Q: What does r2SCAN meta-GGA give for Ho2UO6 (Immm)?
A: The energy spacing of the two uppermost valence bands is 0.50 eV.

Task: estimate the r2SCAN meta-GGA result for Al4TiO8 (C2/m).
Answer: energy spacing of the two uppermost valence bands 0.09 eV

Task: estimate the r2SCAN+rVV10 result for K3H2Br3 (C2/m).
Answer: energy spacing of the two uppermost valence bands 0.00 eV

Task: estimate the r2SCAN+rVV10 result for Cs3NbPo4 (I-43m).
Answer: energy spacing of the two uppermost valence bands 0.00 eV

Q: What does r2SCAN meta-GGA give for Ba2SrSeO6 (Fm-3m)?
A: The energy spacing of the two uppermost valence bands is 0.00 eV.

Q: What does r2SCAN+rVV10 give for C38H30Cl2O2P2Ru (P-1)?
A: The energy spacing of the two uppermost valence bands is 0.41 eV.

Q: What does r2SCAN+rVV10 give for C10H8N4O2 (P-1)?
A: The energy spacing of the two uppermost valence bands is 0.00 eV.

Task: estimate the r2SCAN+rVV10 result for MgS (Pm-3n).
Answer: energy spacing of the two uppermost valence bands 0.00 eV

Q: What does r2SCAN+rVV10 give for C7H3N3O4 (Pbcn)?
A: The energy spacing of the two uppermost valence bands is 0.00 eV.

Task: estimate the r2SCAN meta-GGA result for SrAgGaF6 (P-31c).
Answer: energy spacing of the two uppermost valence bands 0.00 eV

Q: What does r2SCAN+rVV10 give for RbLiBeBr4 (P21/m)?
A: The energy spacing of the two uppermost valence bands is 0.57 eV.

Q: What does r2SCAN+rVV10 give for BiSbSeBr (R-3m)?
A: The energy spacing of the two uppermost valence bands is 0.00 eV.

Task: estimate the r2SCAN+rVV10 result for RbZnScSe3 (Cmcm).
Answer: energy spacing of the two uppermost valence bands 0.05 eV

Task: estimate the r2SCAN+rVV10 result for Na2CaPbCl6 (R3).
Answer: energy spacing of the two uppermost valence bands 0.68 eV

Q: What does r2SCAN meta-GGA give for Na3B6O10Br (Pnma)?
A: The energy spacing of the two uppermost valence bands is 0.00 eV.

Q: What does r2SCAN+rVV10 give for C8H17BrN2 (P21)?
A: The energy spacing of the two uppermost valence bands is 0.00 eV.